Simulation summary

| Compound | Method | Remark | Segregation energy referenced to the identical defect in bulk IrAl (negative values favor segregation) [eV] |
|---|---|---|---|
| diffusion of the Al self-interstitial along the Σ5 (310)[001] symmetric tilt grain boundary in CsCl-type IrAl | r2SCAN | not checked against measurements | -8.01 |